DFT results

BaTi5O11 (barium pentatitanate) in P21/c; r²SCAN; Bader partial charge averaged over Ba sites: 1.68 e; Bader partial charge averaged over Ti sites: 2.33 e; Bader partial charge averaged over O sites: -1.21 e
Sc6Ir5Pt in Cmmm; r²SCAN; Bader partial charge averaged over Sc sites: 1.64 e; Bader partial charge averaged over Ir sites: -1.66 e; Bader partial charge averaged over Pt sites: -1.57 e
ErNi10Si2 in P4/nmm; r²SCAN; Bader partial charge averaged over Er sites: 1.67 e; Bader partial charge averaged over Ni sites: -0.24 e; Bader partial charge averaged over Si sites: 0.38 e
Ta2CrB6 in P6/mmm; r²SCAN; Bader partial charge averaged over Ta sites: 1.55 e; Bader partial charge averaged over Cr sites: 1.10 e; Bader partial charge averaged over B sites: -0.70 e
SrPb2SnBr8 in P2/m; r²SCAN+rVV10; Bader partial charge averaged over Sr sites: 1.60 e; Bader partial charge averaged over Pb sites: 1.23 e; Bader partial charge averaged over Sn sites: 1.23 e; Bader partial charge averaged over Br sites: -0.66 e
Ca3Ni6Sb5 in Pmmn; r²SCAN; Bader partial charge averaged over Ca sites: 1.39 e; Bader partial charge averaged over Ni sites: -0.31 e; Bader partial charge averaged over Sb sites: -0.46 e
LuHPo in P-6m2; r²SCAN; Bader partial charge averaged over Lu sites: 1.77 e; Bader partial charge averaged over H sites: -0.67 e; Bader partial charge averaged over Po sites: -1.09 e
La6EuOsBr12 in P-1; r²SCAN+rVV10; Bader partial charge averaged over La sites: 1.65 e; Bader partial charge averaged over Eu sites: 1.54 e; Bader partial charge averaged over Os sites: -2.54 e; Bader partial charge averaged over Br sites: -0.74 e
Zr2FeCo in P4/mmm; r²SCAN; Bader partial charge averaged over Zr sites: 1.30 e; Bader partial charge averaged over Fe sites: -1.27 e; Bader partial charge averaged over Co sites: -1.34 e
Ag2CoAlF7 in P-1; r²SCAN+U; Bader partial charge averaged over Ag sites: 0.81 e; Bader partial charge averaged over Co sites: 1.57 e; Bader partial charge averaged over Al sites: 2.64 e; Bader partial charge averaged over F sites: -0.83 e
Ba3LaTi2O9 in P-3m1; r²SCAN; Bader partial charge averaged over Ba sites: 1.58 e; Bader partial charge averaged over La sites: 2.09 e; Bader partial charge averaged over Ti sites: 2.31 e; Bader partial charge averaged over O sites: -1.27 e
Ca2Ni4GaP3 in P-4m2; r²SCAN; Bader partial charge averaged over Ca sites: 1.38 e; Bader partial charge averaged over Ni sites: -0.15 e; Bader partial charge averaged over Ga sites: 0.26 e; Bader partial charge averaged over P sites: -0.81 e
SrFeHf2N4 in Cmcm; r²SCAN; Bader partial charge averaged over Sr sites: 1.46 e; Bader partial charge averaged over Fe sites: 1.06 e; Bader partial charge averaged over Hf sites: 2.30 e; Bader partial charge averaged over N sites: -1.78 e
K2Sc2Bi2Se in I4/mmm; r²SCAN+rVV10; Bader partial charge averaged over K sites: 0.76 e; Bader partial charge averaged over Sc sites: 1.57 e; Bader partial charge averaged over Bi sites: -1.60 e; Bader partial charge averaged over Se sites: -1.47 e
Sc2CrZrS6 in R3; r²SCAN; Bader partial charge averaged over Sc sites: 1.87 e; Bader partial charge averaged over Cr sites: 1.33 e; Bader partial charge averaged over Zr sites: 2.14 e; Bader partial charge averaged over S sites: -1.20 e
La4PdIn in F-43m; r²SCAN; Bader partial charge averaged over La sites: 0.79 e; Bader partial charge averaged over Pd sites: -1.89 e; Bader partial charge averaged over In sites: -1.25 e
TlCuAsO4 in C2/c; r²SCAN+U; Bader partial charge averaged over Tl sites: 0.80 e; Bader partial charge averaged over Cu sites: 1.23 e; Bader partial charge averaged over As sites: 2.79 e; Bader partial charge averaged over O sites: -1.20 e
Y2MoO6 in I41/acd; r²SCAN; Bader partial charge averaged over Y sites: 2.26 e; Bader partial charge averaged over Mo sites: 2.78 e; Bader partial charge averaged over O sites: -1.22 e
Tl3Ce3InS8 in R-3m; r²SCAN+rVV10; Bader partial charge averaged over Tl sites: 0.63 e; Bader partial charge averaged over Ce sites: 1.93 e; Bader partial charge averaged over In sites: 1.44 e; Bader partial charge averaged over S sites: -1.14 e
CuAlCr4Se8 in F-43m; r²SCAN; Bader partial charge averaged over Cu sites: 0.47 e; Bader partial charge averaged over Al sites: 2.21 e; Bader partial charge averaged over Cr sites: 1.27 e; Bader partial charge averaged over Se sites: -0.97 e
Pb2(BO3)F in P63/m; r²SCAN; Bader partial charge averaged over Pb sites: 1.44 e; Bader partial charge averaged over B sites: 2.41 e; Bader partial charge averaged over O sites: -1.48 e; Bader partial charge averaged over F sites: -0.83 e
Rb2SrThO4 in P2/m; r²SCAN; Bader partial charge averaged over Rb sites: 0.81 e; Bader partial charge averaged over Sr sites: 1.56 e; Bader partial charge averaged over Th sites: 2.62 e; Bader partial charge averaged over O sites: -1.45 e
MgSnSe2 in R-3m; r²SCAN; Bader partial charge averaged over Mg sites: 1.67 e; Bader partial charge averaged over Sn sites: 0.97 e; Bader partial charge averaged over Se sites: -1.32 e
MoPd4Pt5 in P4/mmm; r²SCAN; Bader partial charge averaged over Mo sites: 0.98 e; Bader partial charge averaged over Pd sites: 0.11 e; Bader partial charge averaged over Pt sites: -0.28 e
NbFeCo in Imma; r²SCAN; Bader partial charge averaged over Nb sites: 0.81 e; Bader partial charge averaged over Fe sites: -0.24 e; Bader partial charge averaged over Co sites: -0.58 e
AgCrTe4 in P2/m; r²SCAN+rVV10; Bader partial charge averaged over Ag sites: 0.10 e; Bader partial charge averaged over Cr sites: 0.98 e; Bader partial charge averaged over Te sites: -0.27 e
NbV2B4 in Immm; r²SCAN; Bader partial charge averaged over Nb sites: 1.45 e; Bader partial charge averaged over V sites: 1.11 e; Bader partial charge averaged over B sites: -0.92 e
Mg6Cd2Ga in P-62m; r²SCAN; Bader partial charge averaged over Mg sites: 1.39 e; Bader partial charge averaged over Cd sites: -2.66 e; Bader partial charge averaged over Ga sites: -3.04 e
HfZrAl2 in P4/mmm; r²SCAN; Bader partial charge averaged over Hf sites: 0.64 e; Bader partial charge averaged over Zr sites: 0.76 e; Bader partial charge averaged over Al sites: -0.70 e
Sc4Mg3Rh in P4/mmm; r²SCAN; Bader partial charge averaged over Sc sites: 1.07 e; Bader partial charge averaged over Mg sites: -0.57 e; Bader partial charge averaged over Rh sites: -2.57 e
BaCaAg17 in R3m; r²SCAN; Bader partial charge averaged over Ba sites: 1.30 e; Bader partial charge averaged over Ca sites: 1.47 e; Bader partial charge averaged over Ag sites: -0.16 e
RbNa2NpI6 in R3; r²SCAN+U; Bader partial charge averaged over Rb sites: 0.84 e; Bader partial charge averaged over Na sites: 0.88 e; Bader partial charge averaged over Np sites: 1.87 e; Bader partial charge averaged over I sites: -0.74 e